First-principles data

ScDyS$_{3}$ [Pnma]
functional: r2SCANh
static dielectric constant κ: 19.1

TaRb$_{2}$SbO$_{6}$ [Fm$\bar{3}$m]
functional: r2SCAN meta-GGA
atomic volume: 13.0 Å³/atom

Ti$_{2}$PbGeO$_{6}$ [R3]
functional: r2SCAN meta-GGA
modulus of rigidity (G): 25 GPa
modulus of elasticity: 64 GPa

Nb$_{2}$MgCu$_{4}$Te$_{8}$ [I$\bar{4}$2m]
functional: phonons at Γ and the response to a field (r2SCAN)
static dielectric constant ε$_{s}$ (AMSET input): 8.6
effective polar optical phonon energy ħω_po: 21 meV

Be$_{2}$N$_{3}$H$_{3}$B$_{2}$F$_{4}$ [P1], carriers: holes
functional: HSE06 with spin-orbit coupling where it matters, at 300 K
density of states effective mass of holes calculated with the HSE06 hybrid functional: 2.60 m_0

orthorhombic ScLaO$_{3}$, temperature: 300
functional: Boltzmann equation in the hybrid HSE06
average lattice thermal conductivity at 300 K (HSE06): 5.18 W m-1 K-1
HSE06 Boltzmann-transport lattice thermal conductivity κ$_{l}$ along the poorest-conducting direction at 300 K: 4.61 W m-1 K-1
anisotropy factor κ$_{lat}$(max)/κ$_{lat}$(min) at T = 300 K from the BTE with the HSE06 hybrid functional: 1.23
mean relative phonon linewidth at 300 K (BTE, HSE06): 2.70 %
relative coherence contribution to the lattice thermal conductivity at 300 K (BTE, HSE06): 8.00 %

Rb$_{2}$Ge$_{2}$O$_{3}$ [I2$_{1}$3]
functional: r2SCAN+rVV10
modulus of rigidity (G): 20 GPa
modulus of elasticity: 51 GPa

CoFe$_{7}$ [Im$\bar{3}$m]
functional: r2SCAN, from the optical spectrum
plasma frequency of the Drude term: 6.21 eV

AlAsO$_{4}$(110) surface [I$\bar{4}$]
functional: r2SCAN meta-GGA
remark: may be polar
surface energy γ: 1.35 J/m²

Pt$_{2}$CaSi$_{2}$ [I4/mmm]
functional: r2SCAN meta-GGA
modulus of rigidity (G): 28.2 GPa
modulus of elasticity: 78.6 GPa

PbS$_{3}$ [P2$_{1}$/m]
functional: optB86b-vdW
density: 4.98 g cm⁻³
decomposition energy (negative if stable): 73 meV per atom

Nb2GeSi2As [P4mm], spin-orbit: if heavy
functional: phonons alone in r2SCAN, at 300 K
r2SCAN electron-phonon resistivity at 300 K, SOC-corrected where applicable: 23.74 μΩ cm
r2SCAN electron mean free path at 300 K, including any spin-orbit correction: 10.2 nm

SnPbGe$_{2}$Te$_{4}$ [R3m], temperature: 600, bands: hse06, carriers: electrons, doping: 19
functional: strained cells' levels (r2SCAN, without spin-orbit coupling)
conduction-band deformation potential: 2.5 eV

Ga$_{2}$Mg$_{2}$BaN$_{4}$ [Cm]
functional: HSE06 hybrid DFT
optical permittivity ε$_{opt}$: 5.47
lowest Γ-point optical vibrational wavenumber: 88 cm-1
highest Γ-point phonon frequency including LO–TO splitting: 714 cm-1

AlMgSiP$_{3}$ [Cm]
functional: G0W0@r2SCAN
calculated direct bandgap E$_{g}$,dir (G0W0 with SOC): 1.63 eV
calculated G₀W₀+SOC gap difference E$_{g}$(direct) − E$_{g}$(fundamental): 0.00 eV

spinel Co$_{2}$MgO$_{4}$, temperature: 300
functional: r2SCAN+U+rVV10
c-axis lattice thermal conductivity at 300 K from the Boltzmann transport equation with r2SCAN+U: 70.02 W m-1 K-1